Simulation summary

harmonic transition-state theory on r2SCAN+rVV10//rev-vdW-DF2 run on CH3NH2* → CH3* + NH2* on Al/Ir-terminated IrAl(110) (remark: the same calculation in rev-vdW-DF2 missed its lab check on barriers) finished: log10 of the forward rate constant in s⁻¹ (200 °C) = -7.7, log10 of the forward rate constant in s⁻¹ (300 °C) = -3.8, log10 of the forward rate constant in s⁻¹ (400 °C) = -1.1, log10 of the backward rate constant in s⁻¹ (300 °C, per site at unit coverages) = -5.4, log10 of the reaction probability per collision from the gas (300 °C) = -9.9
harmonic transition-state theory on RPBE//rev-vdW-DF2 run on conversion of adsorbed cyclic CCHCHCHCH into adsorbed CHCHCHCCH on RuAl(100) with Al termination finished: log10 of the forward rate constant in s⁻¹ (200 °C) = -6.5, log10 of the forward rate constant in s⁻¹ (300 °C) = -3.1, log10 of the forward rate constant in s⁻¹ (400 °C) = -0.7, log10 of the backward rate constant in s⁻¹ (300 °C) = 5.2
harmonic transition-state theory on RPBE//rev-vdW-DF2 run on AlH2F* → AlH2* + F* on Ru(0001) finished: log10 of the forward rate constant in s⁻¹ (200 °C) = -9.0, log10 of the forward rate constant in s⁻¹ (300 °C) = -5.1, log10 of the forward rate constant in s⁻¹ (400 °C) = -2.4, log10 of the backward rate constant in s⁻¹ (300 °C, per site at unit coverages) = 11.7, log10 of the reaction probability per collision from the gas (300 °C) = 0.0
harmonic transition-state theory on optB88-vdW//rev-vdW-DF2 run on elementary step Mo(C2H5)F2* + * → MoF2* + C2H5* on Mo(110) (remark: the same calculation in rev-vdW-DF2 missed its lab check on barriers) finished: log10 of the forward rate constant in s⁻¹ (200 °C) = 8.9, log10 of the forward rate constant in s⁻¹ (300 °C) = 9.6, log10 of the forward rate constant in s⁻¹ (400 °C) = 10.1, log10 of the backward rate constant in s⁻¹ (300 °C, per site at unit coverages) = 4.5
harmonic transition-state theory on r2SCAN+rVV10//rev-vdW-DF2 run on reaction of adsorbed ZnF with adsorbed H to form adsorbed Zn and adsorbed HF on W(110) (remark: the same calculation in rev-vdW-DF2 missed its lab check on barriers; the saddle is only one stage's, and another may be higher; DFT didn't follow the whole path) finished: log10 of the forward rate constant in s⁻¹ (200 °C, per site at unit coverages) = -3.0, log10 of the forward rate constant in s⁻¹ (300 °C, per site at unit coverages) = -0.1, log10 of the forward rate constant in s⁻¹ (400 °C, per site at unit coverages) = 2.0, log10 of the backward rate constant in s⁻¹ (300 °C, per site at unit coverages) = 12.6
harmonic transition-state theory on optB88-vdW//rev-vdW-DF2 run on dissociation of adsorbed SiBr2N(CH3)2 into adsorbed N(CH3)2 and SiBr2 on Si-terminated hexagonal MoSi2(10-11) (remark: the same calculation in rev-vdW-DF2 missed its lab check on barriers; the saddle has no imaginary mode on a rigid slab; the barrier may be too low, as DFT didn't follow the whole path) finished: log10 of the forward rate constant in s⁻¹ (200 °C) = 9.4, log10 of the forward rate constant in s⁻¹ (300 °C) = 10.1, log10 of the forward rate constant in s⁻¹ (400 °C) = 10.6, log10 of the backward rate constant in s⁻¹ (300 °C, per site at unit coverages) = 7.0
harmonic transition-state theory on RPBE//rev-vdW-DF2 run on the reaction Ta(CH2)(CH3)2Cl2* → Ta(CH3)2Cl2* + CH2* on Al-terminated Al3Ta(110) finished: log10 of the forward rate constant in s⁻¹ (200 °C) = 6.9, log10 of the forward rate constant in s⁻¹ (300 °C) = 7.8, log10 of the forward rate constant in s⁻¹ (400 °C) = 8.4, log10 of the backward rate constant in s⁻¹ (300 °C, per site at unit coverages) = 3.9
harmonic transition-state theory on r2SCAN+rVV10//rev-vdW-DF2 run on loss of one H atom from adsorbed C2H4 to the surface, forming CH2CH* and H*, on Al-terminated Al3Ti(110) (remark: the same calculation in rev-vdW-DF2 missed its lab check on barriers) finished: log10 of the forward rate constant in s⁻¹ (200 °C) = 5.2, log10 of the forward rate constant in s⁻¹ (300 °C) = 6.6, log10 of the forward rate constant in s⁻¹ (400 °C) = 7.6, log10 of the backward rate constant in s⁻¹ (300 °C, per site at unit coverages) = 6.3, log10 of the reaction probability per collision from the gas (300 °C) = -5.9
harmonic transition-state theory on optB88-vdW//rev-vdW-DF2 run on cyclo[CH2CH2CH2CH2CH2CH]* → cyclo[CH2CH2CH2CH2CHCH]* + H* on Rh(211) (remark: the same calculation in rev-vdW-DF2 missed its lab check on barriers) finished: log10 of the forward rate constant in s⁻¹ (200 °C) = 11.6, log10 of the forward rate constant in s⁻¹ (300 °C) = 11.9, log10 of the forward rate constant in s⁻¹ (400 °C) = 12.1, log10 of the backward rate constant in s⁻¹ (300 °C, per site at unit coverages) = 6.1
harmonic transition-state theory on RPBE//rev-vdW-DF2 run on loss of one H atom from adsorbed SiH2CH3 to the surface, forming SiHCH3* and H*, on Si-terminated Mo3Si(110) finished: log10 of the forward rate constant in s⁻¹ (200 °C) = 11.3, log10 of the forward rate constant in s⁻¹ (300 °C) = 11.6, log10 of the forward rate constant in s⁻¹ (400 °C) = 11.9
harmonic transition-state theory on r2SCAN+rVV10//rev-vdW-DF2 run on the reaction AlH3Br* → AlH3* + Br* on Al-terminated γ-TiAl(110) (remark: the same calculation in rev-vdW-DF2 missed its lab check on barriers; a bond is so stretched that an adsorbate may be little more than its pieces; the slab's lower magnetic state isn't used) finished: log10 of the forward rate constant in s⁻¹ (200 °C) = 5.5, log10 of the forward rate constant in s⁻¹ (300 °C) = 6.8, log10 of the forward rate constant in s⁻¹ (400 °C) = 7.8
harmonic transition-state theory on r2SCAN+rVV10//rev-vdW-DF2 run on SiBr3* dissociation into SiBr2* and Br* on the Si-terminated C49-TiSi2(021) surface (a < c < b) (remark: the same calculation in rev-vdW-DF2 missed its lab check on barriers; the saddle is mainly another motion than the bond's breaking) finished: log10 of the forward rate constant in s⁻¹ (200 °C) = 7.5, log10 of the forward rate constant in s⁻¹ (300 °C) = 8.4, log10 of the forward rate constant in s⁻¹ (400 °C) = 8.9, log10 of the backward rate constant in s⁻¹ (300 °C, per site at unit coverages) = 1.2
harmonic transition-state theory on optB88-vdW//rev-vdW-DF2 run on reaction AlH3(N(CH3)3)* → AlH2(N(CH3)3)* + H* on Al/Ni-terminated NiAl(110) precovered with 6.4 Cl per nm², periodic surface cell of 0.94 square nanometres (remark: the same calculation in rev-vdW-DF2 missed its lab check on clean surfaces' barriers; the layer rearranges into a higher form than its reference, and a lower one may exist; the search may have missed a lower arrangement of the layer; may be too fast, as any rise to the separated fragments isn't counted) finished: log10 of the forward rate constant in s⁻¹ (200 °C) = 10.5, log10 of the forward rate constant in s⁻¹ (300 °C) = 11.0, log10 of the forward rate constant in s⁻¹ (400 °C) = 11.4, log10 of the reaction probability per collision from the gas (300 °C, if the layer doesn't block it) = 0.0
harmonic transition-state theory on r2SCAN+rVV10//rev-vdW-DF2 run on elementary step CF3C(O)CC(O)CF(O)O* + * → CF3C(O)CCO* + OCFO* on Cu(111) (remark: the same calculation in rev-vdW-DF2 missed its lab check on barriers) finished: log10 of the forward rate constant in s⁻¹ (200 °C) = 6.4, log10 of the forward rate constant in s⁻¹ (300 °C) = 7.7, log10 of the forward rate constant in s⁻¹ (400 °C) = 8.5, log10 of the backward rate constant in s⁻¹ (300 °C, per site at unit coverages) = -3.6
harmonic transition-state theory on optB88-vdW//rev-vdW-DF2 run on the reaction NH2* + O* → NH* + OH* on Al/Sc-terminated Al3Sc(111) (remark: the same calculation in rev-vdW-DF2 missed its lab check on barriers) finished: log10 of the forward rate constant in s⁻¹ (200 °C, per site at unit coverages) = 2.6, log10 of the forward rate constant in s⁻¹ (300 °C, per site at unit coverages) = 4.4, log10 of the forward rate constant in s⁻¹ (400 °C, per site at unit coverages) = 5.7, log10 of the backward rate constant in s⁻¹ (300 °C, per site at unit coverages) = 8.9
harmonic transition-state theory on rev-vdW-DF2 run on CH3NH(ad) → CH2NH(ad) + H(ad) on β-Mo2N(001) (Mo/N-terminated) (remark: this method missed its lab check on barriers) finished: log10 of the forward rate constant in s⁻¹ (200 °C) = 6.5, log10 of the forward rate constant in s⁻¹ (300 °C) = 7.5, log10 of the forward rate constant in s⁻¹ (400 °C) = 8.2, log10 of the backward rate constant in s⁻¹ (300 °C, per site at unit coverages) = 2.5
harmonic transition-state theory on RPBE//rev-vdW-DF2 run on reaction Cu(hfac)2* → Cu(CF3C(O)CC(CF3)O)(hfac)* + H* on Al-terminated θ-CuAl2(001), hfac: hexafluoroacetylacetonate (remark: the surface itself rearranges; it probably has a faster way to split) finished: log10 of the forward rate constant in s⁻¹ (200 °C) = -9.8, log10 of the forward rate constant in s⁻¹ (300 °C) = -5.7, log10 of the forward rate constant in s⁻¹ (400 °C) = -2.9, log10 of the backward rate constant in s⁻¹ (300 °C, per site at unit coverages) = 1.0, log10 of the reaction probability per collision from the gas (300 °C) = 0.0
harmonic transition-state theory on RPBE//rev-vdW-DF2 run on CF3C(O)CC(CF3)O* → CF2C(O)CC(CF3)O* + F* on Ir(211) finished: log10 of the forward rate constant in s⁻¹ (200 °C) = 1.0, log10 of the forward rate constant in s⁻¹ (300 °C) = 3.1, log10 of the forward rate constant in s⁻¹ (400 °C) = 4.6, log10 of the backward rate constant in s⁻¹ (300 °C, per site at unit coverages) = 0.5
harmonic transition-state theory on rev-vdW-DF2 run on the reaction Co(tmeda)Cl2* + Si* → Co(tmeda)Cl* + SiCl* on Co/Si-terminated CoSi(100) precovered with 14.1 Si per nm², 1.56 nm² cell, tmeda: tetramethylethylenediamine (remark: this method missed its lab check on clean surfaces' barriers; the surface itself rearranges; an adsorbed state may be short-lived; may be too fast, as any rise to the separated fragments isn't counted) finished: log10 of the forward rate constant in s⁻¹ (200 °C, per site at unit coverages) = 7.1, log10 of the forward rate constant in s⁻¹ (300 °C, per site at unit coverages) = 8.3, log10 of the forward rate constant in s⁻¹ (400 °C, per site at unit coverages) = 9.1
harmonic transition-state theory on RPBE//rev-vdW-DF2 run on the reaction CH3N(CH3)CH2CHN(CH3)CH3* → CH3N(CH3)CH2CHN(CH2)CH3* + H* on Si-terminated NiSi2(111) finished: log10 of the forward rate constant in s⁻¹ (200 °C) = 2.4, log10 of the forward rate constant in s⁻¹ (300 °C) = 4.2, log10 of the forward rate constant in s⁻¹ (400 °C) = 5.5, log10 of the backward rate constant in s⁻¹ (300 °C, per site at unit coverages) = 4.2
harmonic transition-state theory on rev-vdW-DF2 run on bond-breaking step that turns adsorbed SiHF3 into adsorbed SiF3 plus hydrogen adatom on Ni/Si-terminated NiSi(111) (remark: this method missed its lab check on barriers) finished: log10 of the forward rate constant in s⁻¹ (200 °C) = 7.8, log10 of the forward rate constant in s⁻¹ (300 °C) = 8.4, log10 of the forward rate constant in s⁻¹ (400 °C) = 8.8, log10 of the backward rate constant in s⁻¹ (300 °C, per site at unit coverages) = -0.7, log10 of the reaction probability per collision from the gas (300 °C) = -4.9
harmonic transition-state theory on optB88-vdW//rev-vdW-DF2 run on bond-breaking step that turns adsorbed CH3CCH into adsorbed CH3CC plus hydrogen adatom on Al/Co-terminated CoAl(110) (remark: the same calculation in rev-vdW-DF2 missed its lab check on barriers) finished: log10 of the forward rate constant in s⁻¹ (200 °C) = 4.4, log10 of the forward rate constant in s⁻¹ (300 °C) = 6.2, log10 of the forward rate constant in s⁻¹ (400 °C) = 7.4, log10 of the backward rate constant in s⁻¹ (300 °C, per site at unit coverages) = 5.4, log10 of the reaction probability per collision from the gas (300 °C) = 0.0
harmonic transition-state theory on optB88-vdW//rev-vdW-DF2 run on the reaction NH3* + F* → NH2* + HF* on Si-terminated PtSi(011) (axes b < a < c) (remark: the same calculation in rev-vdW-DF2 missed its lab check on barriers; the saddle is mainly another motion than the bond's breaking) finished: log10 of the forward rate constant in s⁻¹ (200 °C, per site at unit coverages) = -1.6, log10 of the forward rate constant in s⁻¹ (300 °C, per site at unit coverages) = 0.9, log10 of the forward rate constant in s⁻¹ (400 °C, per site at unit coverages) = 2.7, log10 of the backward rate constant in s⁻¹ (300 °C, per site at unit coverages) = 11.8